Calculated properties

r²SCAN gives orthorhombic MnZn4Ga8 (space group #71) a calculated band gap of 0.00 eV.
GGA-PBEsol predicts that tetragonal V8W (space group #139) (remark: without LO-TO splitting) has a highest zone-center phonon of 268 cm⁻¹.